Simulation summary

monoclinic Cs5BrF4 in C2/m, #12 by r2SCAN+rVV10 shifted to the HSE06 gap -> n (E ∥ b, λ = 589 nm) 1.59, index of refraction at 589 nm along a principal axis tilted 42° from a 1.60, n (λ = 589 nm, E at 13° to c) 1.60
Rb2MnSeS2 in C2/m by r2SCAN+rVV10 shifted to the HSE06 gap -> n (E ∥ b, λ = 589 nm) 1.96, index of refraction at 589 nm along a principal axis tilted 7° from a 2.69, refractive index at 589 nm for light polarized nearly perpendicular to the ab plane 4.06
orthorhombic CsFePO4·6H2O in Imm2, #44 by HSE06 -> calculated Eg^dir 3.78 eV
Ca6LaTe8 in Fm-3m by r2SCAN+rVV10 -> free-carrier plasma energy without interband screening 1.44 eV, energy of the lowest plasmon mode 14.05 eV, percentage of solar radiation absorbed by an opaque slab 80 %, T_vis of a 10 nm film 88 %, average imaginary part of the interband relative permittivity (800–2500 nm) 3.2
orthorhombic AgNiMg4La2 in Amm2, #38 by r²SCAN -> imaginary part of the interband dielectric function at 0.5 eV 65, imaginary part of the interband dielectric function at 0.75 eV 47, imaginary part of the interband dielectric function at 1 eV 30, imaginary part of the interband dielectric function at 1.25 eV 25, imaginary part of the interband dielectric function at 1.5 eV 31, imaginary part of the interband dielectric function at 2 eV 22
tetragonal PbAgSeF in P4/nmm, #129 by r²SCAN -> n-type DOS effective mass 0.84 m0, effective density of states at the conduction band edge at 300 K 1.9e+19 cm⁻³, energy separation between the two lowest conduction bands 0.44 eV, effective mass of a hole (m*h) 0.74 m0, hole DOS mass mdh 3.5 m0, valence band effective density of states Nv at 300 K 1.6e+20 cm⁻³
Ca(BC4N4)2·3H2O in P-1 by r2SCAN+rVV10 -> EFG tensor eigenvalue Vzz for Ca 1.56 ×10²¹ V/m², EFG asymmetry (Ca) 0.94, modulus of the calcium nuclear quadrupole coupling e²Qq/h 1.54 MHz, highest NQR transition frequency for Ca 0.298 MHz
triclinic CaAsSe3 in P1, #1 by r2SCAN+rVV10 -> hole effective mass at 14° from [1−11] 0.69 m0, hole effective mass at 7° from [011] 0.91 m0, hole effective mass at 2° from [110] 3.9 m0
monoclinic GaCoFe2C in C2/m, #12 by r²SCAN -> atomic volume 11.0 Å³ per atom
K6Na15Tl18H in Pm-3 by r²SCAN -> E_hull 33 meV atom⁻¹, atomisation energy per atom 1.69 eV/atom, ρ_calc 5.83 g/cm3, formation energy per atom including spin-orbit coupling -0.201 eV/atom
Y4N2Se2S in C2/m by r²SCAN -> EFG tensor eigenvalue Vzz for N -1.99 ×10²¹ V/m², EFG asymmetry (N) 0.14, modulus of the nitrogen nuclear quadrupole coupling e²Qq/h 0.982 MHz, highest NQR transition frequency for N 0.770 MHz, EFG tensor eigenvalue Vzz for Se 2.07 ×10²¹ V/m², EFG asymmetry (Se) 0.28
V2CuGa in P4/mmm by r²SCAN -> V 3d partial density of states at the Fermi level per eV per V atom 0.60, Cu 3d partial density of states at the Fermi level per eV per Cu atom 0.11, Ga 4s partial density of states at the Fermi level per eV per Ga atom 0.007, Ga 4p partial density of states at the Fermi level per eV per Ga atom 0.19
C18H16 in P21/c by r2SCAN+rVV10 -> closest C–H contact distance 1.08 Å, shortest C–C distance 1.36 Å
trigonal Ti6KS8 in P-3, #147 by r²SCAN -> free-carrier plasma energy without interband screening 2.15 eV, minimum principal-axis bare plasma energy ħω_p,min 1.90 eV, energy of the lowest plasmon mode 8.40 eV, −ε′/ε″ (633 nm) 0.03, percentage of solar radiation absorbed by an opaque slab 53 %, T_vis of a 10 nm film 49 %
LiIn2GaF6 in Fm-3m by r²SCAN -> EFG tensor eigenvalue Vzz for Li 0.00 ×10²¹ V/m², EFG tensor eigenvalue Vzz for In 0.00 ×10²¹ V/m², EFG tensor eigenvalue Vzz for Ga 0.00 ×10²¹ V/m², EFG tensor eigenvalue Vzz for F 8.91 ×10²¹ V/m², EFG asymmetry (F) 0.00
C8H8I2NO2Rh in P-1 by r2SCAN+rVV10 -> EFG tensor eigenvalue Vzz for N -2.15 ×10²¹ V/m², EFG asymmetry (N) 0.07, modulus of the nitrogen nuclear quadrupole coupling e²Qq/h 1.06 MHz, highest NQR transition frequency for N 0.815 MHz, EFG tensor eigenvalue Vzz for Rh -0.79 ×10²¹ V/m², EFG asymmetry (Rh) 0.26